First-principles data

Within r2SCAN, Zr2Mo3Ge4 (P21/c) is found to have a mean Bader atomic volume of zirconium of 14.6 Å^3, a mean Bader atomic volume of molybdenum of 16.2 Å^3 and a mean Bader atomic volume of germanium of 17.9 Å^3.

Within r2SCAN, SnRh2Mg4Ge (P-6m2, hexagonal) is found to have a number of electrons in occupied 4s states per Ge atom of 1.6, a germanium 4s band centre (filled states only, Fermi level at zero) of -8.80 eV, a number of electrons in occupied 4p states per Ge atom of 3.5 and a germanium 4p band centre (filled states only, Fermi level at zero) of -3.03 eV.

Within r2SCAN+rVV10, In3Dy2NdSe6 (C2/m, monoclinic) is found to have a cell volume per atom of 28.5 A^3/atom.

Within r2SCAN, HfSc2Si2 (P4/mbm, tetragonal) is found to have a modulus of the Hf atomic spin moment with SO coupling of 0.16 Bohr magnetons and a total spin moment (SOC included) of 0.63 μB per formula unit.